DFT results

Crystal & Space group & Case & Method & Remark & Result \\
\hline
Ta2Mo2S3Se5 & P3m1 & neutral Ta vacancy (next to 3 S and 3 Se), 36-atom cell & r²SCAN+rVV10 & - & mean outward relaxation of the nearest neighbours around the defect 0.545 Å; greatest distance moved by any host atom 1.618 Å \\
Al$_4$Ga$_3$CuBa$_2$ & P$\bar{4}$m2 & neutral V$_\text{Ba}$ defect, 30-atom supercell & DFT (r2SCAN) & - & mean outward relaxation of the nearest neighbours around the defect -0.052 Å; greatest distance moved by any host atom 0.309 Å \\
Ti2Pt2Se5Te3 & P3m1 & neutral Se vacancy (site 1 of 5), 36-atom cell & rVV10 & - & mean outward relaxation of the nearest neighbours around the defect 0.365 Å; greatest distance moved by any host atom 0.416 Å \\
Ca2InBi5 & I4/mmm & neutral In-on-Bi antisite (next to 8 Bi and 4 Ca), 32-atom cell & DFT (r2SCAN) & - & mean outward relaxation of the nearest neighbours around the defect -0.035 Å; greatest distance moved by any host atom 0.074 Å \\
PtCoCa$_2$N & P4/mmm & neutral V$_\text{N}$ defect, 30-atom supercell & DFT (r2SCAN) & doubtful & mean outward relaxation of the nearest neighbours around the defect -0.174 Å; greatest distance moved by any host atom 0.174 Å \\
Mg14AlSn & Amm2 & neutral Al-on-Mg antisite (site 2 of 7), 32-atom cell & DFT (r2SCAN) & - & mean outward relaxation of the nearest neighbours around the defect -0.031 Å; greatest distance moved by any host atom 0.046 Å \\
Ga$_7$P$_2$As$_5$ & Cm & neutral V$_\text{As}$ defect (site 5 of 5), 28-atom supercell & DFT (r2SCAN) & - & mean outward relaxation of the nearest neighbours around the defect -0.191 Å; greatest distance moved by any host atom 0.512 Å \\
AuCu14Al & Amm2 & neutral Au-on-Cu antisite (site 2 of 7), 48-atom cell & DFT (r2SCAN) & - & mean outward relaxation of the nearest neighbours around the defect 0.062 Å; greatest distance moved by any host atom 0.067 Å \\
Al$_2$Ga$_4$Ca$_3$ & C2/m & neutral Al$_\text{Ca}$ defect (12-fold site), 27-atom supercell & DFT (r2SCAN) & - & mean outward relaxation of the nearest neighbours around the defect 0.010 Å; greatest distance moved by any host atom 0.307 Å \\
Mg4La3 & I4/mmm & neutral La vacancy (next to 8 La and 4 Mg), 35-atom cell & DFT (r2SCAN) & - & mean outward relaxation of the nearest neighbours around the defect -0.030 Å; greatest distance moved by any host atom 0.352 Å \\
GaIn$_2$Te$_2$Se & I4mm & neutral V$_\text{Te}$ defect (next to 4 Ga and 2 In), 30-atom supercell & DFT (r2SCAN) & - & mean outward relaxation of the nearest neighbours around the defect -0.526 Å; greatest distance moved by any host atom 2.932 Å \\
Ir$_2$MnV & P4/mmm & neutral Vac$_\text{Mn}$ defect, 32-atom supercell & DFT (r2SCAN) & doubtful & mean outward relaxation of the nearest neighbours around the defect -0.067 Å; greatest distance moved by any host atom 0.139 Å \\
CuYSi & P6$_3$/mmc & neutral V$_\text{Cu}$ defect, 24-atom supercell & DFT (r2SCAN) & - & mean outward relaxation of the nearest neighbours around the defect 0.014 Å; greatest distance moved by any host atom 0.043 Å \\
AmRbCO$_5$ & P6$_3$/mmc & neutral V$_\text{O}$ defect (3-fold site), 48-atom supercell & DFT (PBEsol) & - & mean outward relaxation of the nearest neighbours around the defect -0.129 Å; greatest distance moved by any host atom 0.129 Å \\
BiI (bismuth monoiodide) & P$\bar{1}$ & neutral V$_\text{I}$ defect (site 3 of 4), 32-atom supercell & r²SCAN+D3(BJ) & - & mean outward relaxation of the nearest neighbours around the defect -0.123 Å; greatest distance moved by any host atom 0.453 Å \\
fluorite-type plutonium dihydride & - & neutral V$_\text{Pu}$ defect, 24-atom supercell & DFT (PBEsol) & not the ground state & mean outward relaxation of the nearest neighbours around the defect 0.141 Å; greatest distance moved by any host atom 0.141 Å \\
GaIr$_2$YCa & C2 & neutral V$_\text{Ir}$ defect, 35-atom supercell & DFT (r2SCAN) & doubtful: the result may have an error that comes from the set-up or the analysis & mean outward relaxation of the nearest neighbours around the defect 0.022 Å \\
GaPd$_2$MgSr & I$\bar{4}$m2 & neutral V$_\text{Pd}$ defect, 25-atom supercell & DFT (r2SCAN) & - & mean outward relaxation of the nearest neighbours around the defect 0.004 Å; greatest distance moved by any host atom 0.202 Å \\
PtV2Se6 & C2/m & neutral Se vacancy (next to 3 V), 27-atom cell & r²SCAN+D3(BJ) & - & mean outward relaxation of the nearest neighbours around the defect 0.459 Å; greatest distance moved by any host atom 0.757 Å \\
BiScBa$_2$O$_6$ & R$\bar{3}$ & neutral V$_\text{Ba}$ defect, 30-atom supercell & DFT (PBEsol) & - & mean outward relaxation of the nearest neighbours around the defect 0.056 Å; greatest distance moved by any host atom 0.192 Å \\
HfTiN2 & P63/mmc & neutral Hf-on-Ti antisite, 32-atom cell & DFT (r2SCAN) & - & mean outward relaxation of the nearest neighbours around the defect 0.021 Å; greatest distance moved by any host atom 0.028 Å \\
Nb2NiSi2 & Immm & neutral Ni-on-Nb antisite, 35-atom cell & DFT (r2SCAN) & - & mean outward relaxation of the nearest neighbours around the defect -0.013 Å; greatest distance moved by any host atom 0.122 Å \\
Cd$_5$S$_3$Se$_2$ & C2 & neutral V$_\text{S}$ defect (site 2 of 2), 30-atom supercell & hybrid DFT (HSE06) & - & mean outward relaxation of the nearest neighbours around the defect -0.242 Å; greatest distance moved by any host atom 0.582 Å \\
V$_2$ZnO$_4$ & R3m & neutral vanadium antisite on the Zn site (6-fold site), 28-atom supercell & DFT (r2SCAN) & - & mean outward relaxation of the nearest neighbours around the defect -0.065 Å; greatest distance moved by any host atom 0.108 Å \\
Au$_9$Mg$_2$ & P$\bar{1}$ & neutral V$_\text{Au}$ defect (site 2 of 5), 33-atom supercell & DFT (r2SCAN) & - & mean outward relaxation of the nearest neighbours around the defect -0.053 Å; greatest distance moved by any host atom 0.086 Å \\
Au$_2$BrI & Cmme & neutral I$_\text{Br}$ defect, 32-atom supercell & r²SCAN+D3(BJ) & - & mean outward relaxation of the nearest neighbours around the defect 0.081 Å; greatest distance moved by any host atom 0.097 Å \\
Zr$_3$N$_4$ (zirconium(IV) nitride) & R$\bar{3}$m & neutral V$_\text{N}$ defect (4-fold site), 28-atom supercell & DFT (r2SCAN) & - & mean outward relaxation of the nearest neighbours around the defect 0.056 Å; greatest distance moved by any host atom 0.200 Å \\
Ga$_4$IrFeY$_2$ & Amm2 & neutral Ir$_\text{Y}$ defect (next to 2 Fe, 10 Ga, 3 Ir and 2 Y), 32-atom supercell & DFT (r2SCAN) & not the ground state & mean outward relaxation of the nearest neighbours around the defect -0.075 Å; greatest distance moved by any host atom 0.373 Å \\
NaGaGeO4 & I-4 & neutral Ge vacancy, 35-atom cell & hybrid DFT (HSE06) & - & mean outward relaxation of the nearest neighbours around the defect 0.201 Å; greatest distance moved by any host atom 0.444 Å \\
Sn2OF2 & C2/m & neutral O vacancy, 30-atom cell & r²SCAN+rVV10 & - & mean outward relaxation of the nearest neighbours around the defect -0.196 Å; greatest distance moved by any host atom 0.337 Å \\
Mo$_2$W$_2$S$_5$Te$_3$ & P3m1 & neutral V$_\text{W}$ defect (next to 3 S and 3 Te), 48-atom supercell & r²SCAN+rVV10 & - & mean outward relaxation of the nearest neighbours around the defect -0.006 Å; greatest distance moved by any host atom 0.411 Å \\
Pb3SnSe4 & Pmn21 & neutral Pb-on-Se antisite (site 3 of 3), 32-atom cell & DFT (r2SCAN) & - & mean outward relaxation of the nearest neighbours around the defect 0.059 Å; greatest distance moved by any host atom 0.388 Å \\